Calculated properties

| compound | symmetry | case | theory | ionisation energy [eV] |
|---|---|---|---|---|
| lithium gallosilicate bromide sodalite (Li4Ga3Si3O12Br) | - | (110) surface plane, terminated by a half layer of Li2Br, with O beneath, from the bulk band edges | r2SCAN | 8.06 |
| MgGa2TeO6 | C2/c | (110) surface plane, O-terminated, with Ga and O beneath, from the bulk band edges | r2SCAN | 7.35 |
| SrGeS3 | C2/m | (001) surface plane, SrS3-terminated, with 2 Ge beneath, from the bulk band edges | HSE06 | 5.66 |
| ordered Ba0.25Sr0.25Ca0.5Se | P2/m | (10-1) surface plane, BaCaSe2-terminated, with Se beneath, from the bulk band edges | r²SCAN+rVV10 | 4.51 |
| BaSbF5 | Pbcm | (100) surface, ending in 2 F over Sb, from the bulk band edges | r2SCAN | 7.36 |
| Sr3Cu3(PO4)4 | C2/c | (100) surface, ending in Cu over O, from the bulk band edges | HSE06 | 7.49 |
| ordered Ba0.5Sr0.5CuO2 | Amm2 | (100) surface plane, SrCuO2-terminated, with BaCuO2 beneath, from the bulk band edges | r2SCAN | 4.09 |
| bandylite (Cu[B(OH)4]Cl) | - | (001) surface plane, Cl-terminated, with 4 H beneath, from the bulk band edges | r2SCAN | 6.89 |
| CuAlSeS | Cc | (11-1) surface plane, Cu-terminated, with S beneath, from the bulk band edges | r2SCAN | 5.33 |
| CaNiH3BP2O10 | C2/c | (10-1) surface, ending in O (out of 3 O) over PO, H, 2 O (out of 3 O) and O, from the bulk band edges | r²SCAN+U | 9.65 |
| AgCuHgGeS4 | I-4 | (001) surface plane, terminated by a half layer of AgCu, with 2 S beneath, from the bulk band edges | r2SCAN | 4.96 |
| SrFe3O(PO4)3 | P2_1/m | (10-1) surface plane, SrO-terminated, with P beneath, from the bulk band edges | r²SCAN+U | 6.22 |
| LuTaO4 | I41/a | (112) surface, ending in O over 2 O, from the bulk band edges | r2SCAN | 7.96 |
| SrCu2(BO3)2 | I-42m | (101) surface plane, CuO2-terminated, with O beneath, from the bulk band edges | HSE06 | 6.32 |
| K6Ti2O7 | P2_1/c | (10-2) surface plane, KO-terminated, with K beneath, from the bulk band edges | HSE06 | 4.84 |
| Sr2Sb2O2S3 | C2/m | (001) surface plane, terminated by a half layer of S, with Sb beneath, from the bulk band edges | r2SCAN | 5.19 |